{"compound": "SnSi5", "space_group": "P3m1", "method": "MS2", "calculated band gap [eV]": 0.37}
{"compound": "SnZrSe4", "space_group": "C2/m", "system": "-1% axial strain in the [001] direction", "method": "r2SCAN+D3(BJ)", "remark": "doubtful", "density of states within about 0.2 eV of the Fermi level [states/eV per atom]": 0.138}